Computed values

Crystal; Symmetry; System; Functional; Remark; Result
WSSe; -; two-dimensional (2D) nanosheet; LDA; doubtful: it includes the strain energy of another functional's geometry; E_f -0.8 eV/atom
Hf2ZrGeO8; #160; -; r²SCAN+D3(BJ); doubtful; average electron effective mass 1.64 m₀
PdPt2Te3; #36; -2% biaxial strain in the (001) plane; PBE; -; "cell parameter a 4.172 Å; lattice parameter b 21.79 Å; c lattice constant 5.816 Å; theoretical density 11.05 g cm⁻³; mean NN distance 2.783 Å; minimum first-shell distance around Pd 2.785 Å"
HfSSe; -; two-dimensional (2D) nanosheet; PW91; -; lowest q = 0 optical phonon frequency ν_opt (minus sign if imaginary) 102.1 cm-1